Simulation summary

Task: estimate the r2SCAN+rVV10 result for the reaction N-H* + Mn(iPr-amd)2 → N-Mn(iPr-amd)* + HiPr-amd (Mn(iPr-amd)2 = bis(N,N'-diisopropylacetamidinato)manganese) on a-Si3N4 with 4.3 NH2/nm² and 4.3 NH/nm² (slab cell with a surface area of 2.33 nm²) (remark: one patch of a glass that a learned potential made; the slab has a lower form).
Answer: q_Bader of the reacting H atom at the transition state 0.51 e and q_Bader of the reacting Mn atom at the transition state 1.43 e

Q: What does r2SCAN+rVV10 give for the reaction O-H* + HfCp(NMe2)3 → O-Hf(C5H5)(NMe2)2* + HNMe2 (HfCp(NMe2)3 = (cyclopentadienyl)tris(dimethylamido)hafnium) on hydroxylated monoclinic HfO2(-111), with 2.3 terminal OH and 2.3 bridging OH per nm² (1.31 nm² cell)?
A: The q_Bader of the reacting H atom at the transition state is 0.60 e, the q_Bader of the reacting Hf atom at the transition state is 2.45 e and the q_Bader of the reacting N atom at the transition state is -1.22 e.

Q: What does r2SCAN+rVV10 give for the reaction Hf(NMe2)4 → C8H23HfN4* + H* (by C-H scission; Hf(NMe2)4 = tetrakis(dimethylamido)hafnium) at a full inhibitor layer of butanethiol (bound by BuSH → C4H9S* + H*; 2.5 per nm²), less one molecule per cell, on bare TiC(100) slab (slab cell with a surface area of 1.21 nm²)?
A: The q_Bader of the reacting H atom at the transition state is 0.12 e.

Q: What does r2SCAN+rVV10 give for the reaction O-H* + HfCl4 → O-HfCl3* + HCl at a full inhibitor layer of trimethoxy(propyl)silane (bound by Si(nPr)(OMe)3 + H* → SiC5H13O2* + CH4O; 2.0 per nm²), less one molecule per cell, on a-WO3 with 4.1 OH/nm² (W native oxide model) (slab cell with a surface area of 1.46 nm²) (remark: an unconfirmed saddle; one patch of a glass that a learned potential made)?
A: The q_Bader of the reacting H atom at the transition state is 0.52 e, the q_Bader of the reacting Hf atom at the transition state is 2.54 e and the q_Bader of the reacting Cl atom at the transition state is -0.57 e.

Q: What does r2SCAN+rVV10 give for the reaction O-H* + Cu(hfac)2 → O-Cu(hfac)* + Hhfac (Cu(hfac)2 = bis(hexafluoroacetylacetonato)copper) at a full inhibitor layer of (dimethylamino)trimethylsilane (bound by SiMe3(NMe2) + H* → SiC3H9* + C2H7N; 2.8 per nm²) on OH-terminated amorphous SiO2 (4.1 OH nm⁻²) (slab cell with a surface area of 1.45 nm²) (remark: one patch of a glass that a learned potential made; the slab has a lower form)?
A: The q_Bader of the reacting H atom at the transition state is 0.67 e and the q_Bader of the reacting Cu atom at the transition state is 1.23 e.

Task: estimate the r2SCAN+rVV10 result for the reaction C5H7O2* + H2O → Hacac + OH* at a full inhibitor layer of acetylacetone (enol) (bound by Hacac → C5H7O2* + ½ H2; 2.7 per nm²) on pristine Co(0001) (slab cell with a surface area of 1.47 nm²).
Answer: q_Bader of the reacting H atom at the transition state 0.65 e

Q: What does r2SCAN+rVV10 give for the reaction [C4H10O3P]H* + MoF6 → [C4H10O3P]MoF5* + HF at a full inhibitor layer of butylphosphonic acid (bound by BuPO3H2 → PC4H10O3* + ½ H2; 5.4 per nm²) on bare W(110) (1.48 nm² cell) (remark: an unconfirmed saddle; its electronic state is in doubt)?
A: The q_Bader of the reacting H atom at the transition state is 0.69 e, the q_Bader of the reacting O atom at the transition state is -1.49 e, the q_Bader of the reacting Mo atom at the transition state is 2.63 e and the q_Bader of the reacting F atom at the transition state is -0.78 e.

Task: estimate the r2SCAN+rVV10 result for the reaction O-H* + GaCl3 → O-GaCl2* + HCl at a full inhibitor layer of aniline (bound by aniline + OH* → C6H6N* + H2O; 4.5 per nm²), less one molecule per cell, on amorphous Al2O3 with 7.2 OH per nm² (1.11 nm² cell) (remark: one patch of a glass that a learned potential made; the slab has a lower form).
Answer: q_Bader of the reacting H atom at the transition state 0.47 e, q_Bader of the reacting Ga atom at the transition state 1.79 e and q_Bader of the reacting Cl atom at the transition state -0.56 e

Task: estimate the r2SCAN+rVV10 result for the reaction O-H* + HfCpCl3 → O-HfCl3* + CpH (HfCpCl3 = trichloro(cyclopentadienyl)hafnium) on OH-terminated disordered RuO2 layer on Ru(0001) at 3.8 OH/nm², modelling native ruthenium oxide (slab cell with a surface area of 1.57 nm²) (remark: a structure isn't fully relaxed; one patch of a glass that a learned potential made).
Answer: q_Bader of the reacting H atom at the transition state 0.41 e and q_Bader of the reacting Hf atom at the transition state 2.50 e

Task: estimate the r2SCAN+rVV10 result for the reaction C5H13O3Si* + H2O → C5H14O3Si + OH* at a full inhibitor layer of trimethoxy(propyl)silane (bound by Si(nPr)(OMe)3 + H* → SiC5H13O2* + CH4O; 1.8 per nm²) on TiN(111) capped by 1 ML O in the next-layer N positions, with one in three O bearing H (slab cell with a surface area of 1.62 nm²).
Answer: q_Bader of the reacting H atom at the transition state 0.66 e

Task: estimate the r2SCAN+rVV10 result for the reaction C5H7O2* + H2O → Hacac + OH* at a full inhibitor layer of acetylacetone (enol) (bound by Hacac → C5H7O2* + H*; 2.6 per nm²) on clean (001) surface of C54-TiSi2 (slab cell with a surface area of 1.57 nm²) (remark: the slab has a lower form).
Answer: q_Bader of the reacting H atom at the transition state 0.65 e

Task: estimate the r2SCAN+rVV10 result for the reaction O-H* + MoF6 → O-MoF5* + HF on hydroxylated rutile SnO2(110), with 4.7 terminal OH and 4.7 bridging OH per nm² (slab cell with a surface area of 1.29 nm²) (remark: other bonds change too; sensitive to the slab's thickness).
Answer: q_Bader of the reacting H atom at the transition state 0.72 e, q_Bader of the reacting Mo atom at the transition state 3.14 e and q_Bader of the reacting F atom at the transition state -0.78 e